DFT results

Task: estimate the HISS result for trigonal YIn2Sc3N6 in P-3m1.
Answer: calculated band gap 2.35 eV